According to DFT (PBEsol), the (100) surface of silver sulfide (P43212) (4.5-Å-thick slab) has a surface energy of 0.44 J/m2. At the DFT (PBEsol) level, a neutral Si vacancy in Li15Si4 (I-43d) (38-atom cell) shows an average displacement of first-nearest-neighbor atoms away from the defect site of 0.108 Å and a maximum host-atom displacement of 0.199 Å.